As replacing Si at the interface between Si(001) and SiO$_2$, dimer interface model (1.69×10¹⁴ per cm²) was studied in r²SCAN (remark: includes band bending; an idealized interface; this method failed its lab check), where its ΔV$_{dopant}$ (electron energy, SiO$_2$ − Si) equals -0.53 eV.
interfacial P_Si in the abrupt model of SiO$_2$ on Si(001) (1.69×10¹⁴ per cm²) was studied in r²SCAN (remark: includes band bending; an idealized interface; this method failed its lab check), where its ΔV$_{dopant}$ (electron energy, SiO$_2$ − Si) equals -0.66 eV.
Within HSE, interfacial In_Si in the graded model of SiO$_2$ on Si(110) (1.59×10¹⁴ per cm²) (remark: includes band bending; an idealized interface; this method failed its lab check) is found to have a ΔV$_{dopant}$ (electron energy, SiO$_2$ − Si) of 0.13 eV.
Within HSE, La substituting for Si at the Si(001)/SiO$_2$ interface (rough model) (1.69×10¹⁴ per cm²) (remark: a lone dopant may differ; an idealized interface; this method failed its lab check) is found to have a ΔV$_{dopant}$ (electron energy, SiO$_2$ − Si) of -1.13 eV.
Within r²SCAN, Na as an interstitial at the interface of SiO2 on Si(001), graded model (0.42×10¹⁴ per cm²) (remark: includes band bending; an idealized interface; this method failed its lab check) is found to have a ΔV$_{dopant}$ (electron energy, SiO$_2$ − Si) of -0.88 eV.
P in place of Si at the interface of SiO2 on 4H-SiC(0001) (1.74×10¹⁴ per cm²) was studied in r²SCAN (remark: includes band bending; an idealized interface; this method failed its lab check), where its upward shift of the SiO$_2$ band edges relative to those of SiC caused by the dopant equals -0.74 eV.
Cl as an interstitial at the interface of GeO2 on Ge(111) (1.79×10¹⁴ per cm²) was studied in HSE (remark: another sort of site lies lower; a nearly equal site gives another shift; includes band bending; an idealized interface; this method failed its lab check), where its ΔV$_{dopant}$ (electron energy, GeO$_2$ − Ge) equals 0.62 eV.
interfacial B_Si in the abrupt model of SiO$_2$ on Si(001) (0.42×10¹⁴ per cm²) was studied in r²SCAN (remark: includes band bending; an idealized interface; this method failed its lab check), where its ΔV$_{dopant}$ (electron energy, SiO$_2$ − Si) equals 0.20 eV.
interfacial Ga_Si in the abrupt model of SiO$_2$ on Si(111) (0.49×10¹⁴ per cm²) was studied in r²SCAN (remark: a nearly equal site gives another shift; includes band bending; an idealized interface; this method failed its lab check), where its ΔV$_{dopant}$ (electron energy, SiO$_2$ − Si) equals 0.05 eV.
interfacial Al_Si in the abrupt model of SiO$_2$ on Si(110) (1.59×10¹⁴ per cm²) was studied in HSE (remark: includes band bending; an idealized interface; this method failed its lab check), where its ΔV$_{dopant}$ (electron energy, SiO$_2$ − Si) equals 0.17 eV.